Calculated properties

Compound & Symmetry & Case & Functional & Volume [Å³/atom] \\
\hline
MoPt & Pmma, No. 51 & - & DFT-PBE & 15.4 \\
TiRe4OsN2 & P-6m2 & no spin & DFT-r2SCAN & 12.1 \\
Zn₃S₂F₂ & C2/c, No. 15 & - & r2SCAN+rVV10 & 16.2 \\
YCoSn & Pnma & no spin & DFT-r2SCAN & 20.1 \\